Simulation summary

* ScCoBi7 (C2/m): r²SCAN+rVV10 (remark: the magnetic order is undecided) maximum on-site magnetic moment 1.50 Bohr magnetons, net magnetization 0.05 T, magnitude of the spin polarization at the Fermi level 12 %, energy by which FM order is favored over the best competing order 0.0 meV per magnetic atom
* ZrTi2 (P6/mmm): r²SCAN maximum on-site magnetic moment 0.77 Bohr magnetons, net magnetization 0.00 T, magnitude of the spin polarization at the Fermi level 0.00 %, energy by which FM order is favored over the best competing order -16.1 meV per magnetic atom
* Ni3MoO6 (P-3m1): r²SCAN+U maximum on-site magnetic moment 1.64 Bohr magnetons, net magnetization 0.00 T, energy by which FM order is favored over the best competing order -85 meV per magnetic atom
* Ni2MoO5 (P1): r²SCAN+U (remark: the magnetic order is undecided) maximum on-site magnetic moment 1.67 Bohr magnetons, net magnetization 0.20 T, energy by which FM order is favored over the best competing order -15 meV per magnetic atom
* K3Rh2 (P3): r²SCAN (remark: the magnetic order is undecided) maximum on-site magnetic moment 0.14 Bohr magnetons, net magnetization 0.00 T, magnitude of the spin polarization at the Fermi level 0.00 %, energy by which FM order is favored over the best competing order 0.0 meV per magnetic atom
* ScMn2Si2 (I4/mmm): r²SCAN+rVV10 maximum on-site magnetic moment 2.34 Bohr magnetons, net magnetization 0.00 T, magnitude of the spin polarization at the Fermi level 0.00 %, energy by which FM order is favored over the best competing order -29 meV per magnetic atom
* Y3MgSn2 (P312): r²SCAN maximum on-site magnetic moment 0.37 Bohr magnetons, net magnetization 0.08 T, magnitude of the spin polarization at the Fermi level 25 %, energy by which FM order is favored over the best competing order 25 meV per magnetic atom
* Sc2MnAlBi (P1): r²SCAN+rVV10 maximum on-site magnetic moment 3.73 Bohr magnetons, net magnetization 0.00 T, magnitude of the spin polarization at the Fermi level 0.00 %